DFT results

ordered AlSb₀.₇₅As₀.₂₅ (P4̄3m), Cr_Al defect, an ordered alloy
functional: HSE06
remark: this method missed its lab check
most positive stable charge state: 0.00 e
lower end of the stable charge-state range: -1 e

ordered In₀.₅Al₀.₅P (P4̄m2), Ca_Al defect
functional: HSE06
remark: a lower state may be missing; a further charge may be stable; not checked against measurements
most positive stable charge state: 0.00 e
lower end of the stable charge-state range: -1 e

α-quartz GeO2 (P3121), Ce on Ge's site
functional: HSE06
remark: the carriers may be the host's own; a charge may not be stable; not checked against measurements
most positive stable charge state: 2 e

ordered Ga₀.₈₇₅Al₀.₁₂₅As (F4̄3m), Agᵢ defect, an ordered alloy
functional: r2SCAN with HSE06 band edges
remark: a lower state may be missing
most positive stable charge state: 1 e
lower end of the stable charge-state range: 0.00 e

ordered In₀.₂₅Al₀.₇₅P (P4̄3m), Cl_P defect, an ordered alloy
functional: HSE06
remark: a further charge may be stable
most positive stable charge state: 2 e
lower end of the stable charge-state range: 0.00 e

ordered In₀.₇₅Al₀.₂₅As (P4̄3m), Cd_Al defect, an ordered alloy
functional: DD-RSH-CAM
remark: this method missed its lab check
most positive stable charge state: 0.00 e
lower end of the stable charge-state range: -1 e

rhombohedral bismuth telluride (R3̄m), Niᵢ defect
functional: HSE06
remark: a lower state may be missing; a charge may not be stable; a further charge may be stable; this method missed its lab check
most positive stable charge state: 2 e

luzonite Ga₀.₇₅Al₀.₂₅As (P4̄3m), Feᵢ defect, an ordered alloy
functional: r2SCAN with HSE06 band edges
remark: a lower state may be missing; a further charge may be stable; a charge may not be stable
most positive stable charge state: 2 e

rhombohedral perovskite lanthanum aluminate, Li_Al defect
functional: HSE06
remark: a further charge may be stable
most positive stable charge state: 2 e
lower end of the stable charge-state range: -2 e

ordered Ga₀.₅Al₀.₅Sb (P4̄m2), Si_Al defect, an ordered alloy
functional: r2SCAN+rVV10 with HSE06 band edges
remark: this method missed its lab check
most positive stable charge state: 1 e
lower end of the stable charge-state range: 0.00 e

ordered Ga₀.₇₅Al₀.₂₅P (P4̄3m), Crᵢ defect, an ordered alloy
functional: HSE06
remark: a lower state may be missing; a charge may not be stable; this method missed its lab check
most positive stable charge state: 2 e

MgZn3Se4 (P-43m), Pd on Zn's site, an ordered alloy
functional: r2SCAN with HSE06 band edges
most positive stable charge state: 1 e
lower end of the stable charge-state range: -1 e